{"formula": "pre-abstraction complex for Al(CH₃)₃ + F → Al(CH₂)(CH₃)₂ + HF (gas phase)", "case": "doublet", "xc": "ωB97M-V//ωB97X-D3(BJ)", "remark": "not checked against measurements", "enthalpy relative to the separated reactants at 298 K [kJ/mol]": -346.3}
{"formula": "product complex for the gas-phase ligand-exchange reaction MoO₂Br₂ + GeH₄ → MoH(O)₂Br + GeH₃Br", "case": "singlet", "xc": "r2SCAN-D4//ωB97X-D3(BJ)", "remark": "not checked against measurements", "enthalpy relative to the separated reactants at 298 K [kJ/mol]": 56.3}
{"formula": "reactant complex of the gas-phase reaction Mo(cyclo[CH2CHCHCHCHCHCH])(CO)2 + Si(OH)3(Si(OH)3) → Mo(cyclo[CH2CHCHCHCHCHCH])(Si(OH)3)2(CO)2", "case": "singlet; second reactant: a molecular model of an oxygen vacancy, which is an Si-Si bond; surface modeled: silica", "xc": "PBE0-D3(BJ)//ωB97X-D3(BJ)", "remark": "not checked against measurements", "enthalpy relative to the separated reactants at 298 K [kJ/mol]": -110.2}
{"formula": "reactant-side complex in the gas-phase protolytic ligand exchange WBr₅ + (CH₃)₂NNH₂ → W(CH₃N(CH₃)NH)Br₄ + HBr", "case": "doublet", "xc": "PBE0-D3(BJ)//ωB97X-D3(BJ)", "remark": "not checked against measurements; strong spin-orbit coupling is left out", "enthalpy relative to the separated reactants at 298 K [kJ/mol]": -110.1}
{"formula": "pre-reactive complex for the protonolysis reaction In(NH₂)Cl₂ + NH₃ → In(NH₂)₂Cl + HCl in the gas phase", "case": "singlet", "xc": "PW6B95-D3(BJ)//ωB97X-D3(BJ)", "remark": "not checked against measurements", "enthalpy relative to the separated reactants at 298 K [kJ/mol]": -97.1}
{"formula": "product complex for the gas-phase ligand-exchange reaction Ti(C₂H₅)Cl₃ + Zn(C₂H₅)₂ → Ti(C₂H₅)₂Cl₂ + Zn(C₂H₅)Cl", "case": "singlet", "xc": "ωB97M-V//ωB97X-D3(BJ)", "remark": "not checked against measurements", "enthalpy relative to the separated reactants at 298 K [kJ/mol]": -50.6}
{"formula": "prereaction complex for the ligand exchange VCl₄(g) + Al(C₂H₅)₃(g) → V(C₂H₅)Cl₃(g) + Al(C₂H₅)₂Cl(g)", "case": "doublet", "xc": "PW6B95-D3(BJ)//ωB97X-D3(BJ)", "remark": "not checked against measurements", "enthalpy relative to the separated reactants at 298 K [kJ/mol]": -34.5}
{"formula": "pre-reactive complex for the protonolysis reaction MoCl₂F₂ + HF → MoClF₃ + HCl in the gas phase", "case": "triplet", "xc": "PW6B95-D3(BJ)//ωB97X-D3(BJ)", "remark": "not checked against measurements", "enthalpy relative to the separated reactants at 298 K [kJ/mol]": -33.6}
{"formula": "reactant complex (RC) for the insertion reaction BBr₃ + SiHCl → BBr₂SiHBrCl in the gas phase", "case": "singlet", "xc": "PW6B95-D3(BJ)//ωB97X-D3(BJ)", "remark": "not checked against measurements", "enthalpy relative to the separated reactants at 298 K [kJ/mol]": -91.7}
{"formula": "pre-reactive complex for the protonolysis reaction Pt(CH₃)F(CO)₂ + HF → PtF₂(CO)₂ + CH₄ in the gas phase", "case": "singlet", "xc": "ωB97M-V//ωB97X-D3(BJ)", "remark": "not checked against measurements", "enthalpy relative to the separated reactants at 298 K [kJ/mol]": -50.4}
{"formula": "reactant complex of the gas-phase oxidative addition Ir(C2H4)(acac) + HI → IrH(C2H4)(acac)I", "case": "singlet; acac: acetylacetonate", "xc": "r2SCAN-D4//ωB97X-D3(BJ)", "remark": "not checked against measurements", "enthalpy relative to the separated reactants at 298 K [kJ/mol]": -117.2}
{"formula": "the reactant complex of the gas-phase oxidative addition IrCp + HCl → IrHCpCl", "case": "triplet", "xc": "r2SCAN-D4//ωB97X-D3(BJ)", "remark": "not checked against measurements; strong spin-orbit coupling is left out", "enthalpy relative to the separated reactants at 298 K [kJ/mol]": -94.3}
{"formula": "the product complex of the gas-phase abstraction Pt(acac)2 + O → Pt(CH3C(O)CHC(CH2)O)(acac) + OH", "case": "triplet; acac: acetylacetonate", "xc": "r2SCAN-D4//ωB97X-D3(BJ)", "remark": "not checked against measurements", "enthalpy relative to the separated reactants at 298 K [kJ/mol]": -172.0}
{"formula": "the product complex of the gas-phase reaction Si(CH3)3(NHSi(CH3)3) + Si(NH2)(OSiH3)3 → Si(CH3)3(NH2) + Si(CH3)3(NHSi(OSiH3)3)", "case": "singlet; second reactant: a molecular model of an amino group on oxide; surface modeled: silicon oxynitride", "xc": "ωB97M-V//ωB97X-D3(BJ)", "remark": "not checked against measurements", "enthalpy relative to the separated reactants at 298 K [kJ/mol]": -39.8}
{"formula": "the product complex of the gas-phase ligand exchange Ta(CH3)2Br3 + Al(CH3)3 → Ta(CH3)3Br2 + Al(CH3)2Br", "case": "singlet", "xc": "PW6B95-D3(BJ)//ωB97X-D3(BJ)", "remark": "not checked against measurements", "enthalpy relative to the separated reactants at 298 K [kJ/mol]": -73.6}
{"formula": "pre-reaction complex for the gas-phase abstraction reaction TiCl₄ + GeH₃ → TiCl₃ + GeH₃Cl", "case": "doublet", "xc": "PBE0-D3(BJ)//ωB97X-D3(BJ)", "remark": "not checked against measurements", "enthalpy relative to the separated reactants at 298 K [kJ/mol]": -5.4}
{"formula": "reactant complex of the gas-phase insertion Si(CH3)3(N(CH3)2) + SiHCl → CH3N(CH3)Si(CH3)2SiHClCH3", "case": "singlet", "xc": "r2SCAN-D4//ωB97X-D3(BJ)", "remark": "not checked against measurements", "enthalpy relative to the separated reactants at 298 K [kJ/mol]": -124.4}
{"formula": "product complex for the gas-phase ligand-exchange reaction W(CH₃)Cl₄ + Al(CH₃)₃ → W(CH₃)₂Cl₃ + Al(CH₃)₂Cl", "case": "doublet", "xc": "PW6B95-D3(BJ)//ωB97X-D3(BJ)", "remark": "not checked against measurements; strong spin-orbit coupling is left out", "enthalpy relative to the separated reactants at 298 K [kJ/mol]": -135.2}
{"formula": "an intermediate of the gas-phase protolysis Ru(C2H5)Cp(CO)2 + CH3OH → Ru(CH3O)Cp(CO)2 + C2H6", "case": "singlet, in which the incoming O or N is bound to a CO's carbon", "xc": "r2SCAN-D4//ωB97X-D3(BJ)", "remark": "not checked against measurements", "enthalpy relative to the separated reactants at 298 K [kJ/mol]": 47.3}
{"formula": "gas-phase ligand-exchange intermediate (reactants TaH(CH₃)₂Cl₂ + AlH₃, products TaH₂(CH₃)Cl₂ + AlH₂(CH₃))", "case": "singlet, with both the old and the new bonds", "xc": "PW6B95-D3(BJ)//ωB97X-D3(BJ)", "remark": "not checked against measurements", "enthalpy relative to the separated reactants at 298 K [kJ/mol]": -100.5}
{"formula": "prereaction complex for the ligand exchange Mo(CH₃)₃Cl₂(g) + Al(CH₃)₃(g) → Mo(CH₃)₄Cl(g) + Al(CH₃)₂Cl(g)", "case": "doublet", "xc": "PBE0-D3(BJ)//ωB97X-D3(BJ)", "remark": "not checked against measurements", "enthalpy relative to the separated reactants at 298 K [kJ/mol]": -44.8}
{"formula": "the reactant complex of the gas-phase protolysis Nb(CH3O)3F2 + CH3OH → Nb(CH3O)4F + HF", "case": "singlet", "xc": "PW6B95-D3(BJ)//ωB97X-D3(BJ)", "remark": "not checked against measurements", "enthalpy relative to the separated reactants at 298 K [kJ/mol]": -63.6}
{"formula": "intermediate of the gas-phase ligand exchange Rh(EtCp)(cod) + AlCl3 → Rh(cod)Cl + Al(EtCp)Cl2", "case": "singlet, with both the old and the new bonds; cod: 1,5-cyclooctadiene", "xc": "PW6B95-D3(BJ)//ωB97X-D3(BJ)", "remark": "not checked against measurements", "enthalpy relative to the separated reactants at 298 K [kJ/mol]": -54.0}
{"formula": "the reactant complex of the gas-phase abstraction Ru(acac)3 + OH → Ru(CH3C(O)CHC(CH2)O)(acac)2 + H2O", "case": "triplet; acac: acetylacetonate", "xc": "PW6B95-D3(BJ)//ωB97X-D3(BJ)", "remark": "not checked against measurements", "enthalpy relative to the separated reactants at 298 K [kJ/mol]": -44.8}